DFT results

We ran hybrid DFT (HSE06) on CsVAs2O7 (C2) and found that its calculated band gap E_g is 3.1 eV.
We ran WC on Mo3Ta4W (No. 12) and found that its calculated band gap E_g is 0.0 eV.
When Ba3CdO4 (No. 65) (lattice fixed to that of Ba3SrO4) is calculated with hybrid DFT (HSE06), the calculated band gap E_g is 2.6 eV.
When C4H5NO3 (No. 19) is calculated with r2SCAN+D3(BJ), the calculated band gap E_g is 4.6 eV.